Crystal	Case	Theory	Remark	Adsorption energy before reaction (negative if bound) [eV]
amorphous Si3N4 with 4.3 NH2 and 4.3 NH per nm²	etch step (*N)2SiF2 + HCl(g) → (*N)SiClF2 + *NH (HCl breaking the Si-N back bond; once the site has reacted with 1 HF), at the Si that starts bonded to F at 1.59, F at 1.60, N at 1.71 and N at 1.73 Å, whose 1.71 Å bond breaks, 1.16 nm² cell	rev-vdW-DF2//r²SCAN+rVV10	not checked against measurements; a proton is already shared or passed in the adsorbed state; one patch of a glass that a learned potential made; one site of one small amorphous model; the surface is metastable, as it has a lower form	-0.95